Computed values

With PBEsol, we obtain for Mg3Cd3SeTe5 in P3m1 a volume per atom of 33 A^3/atom.
With PBE+D3, we obtain for Al2PSb in P-4m2 (+2.4% uniaxial strain along [100], other dimensions held) a strain energy E_s of 5.144 meV/atom and a σ_uniaxial (tensile > 0) of 2.768 GPa.